{"compound": "Cd2ZnS2Te(1 0 0)", "space_group": "Imm2", "system": "8.3 Å thin film", "method": "r2SCAN-L", "theoretical bandgap energy [eV]": 1.7}
{"compound": "CaSnO3", "system": "(110) film, about 12 Å thick (on the ordered crystal's own axes), with Sr for the outermost Ca", "method": "HISS", "remark": "doubtful: the cells may differ in a second way, such as a distortion that only some of them made, so their differences needn't come from the stated change", "theoretical lowest direct bandgap [eV]": 4.361}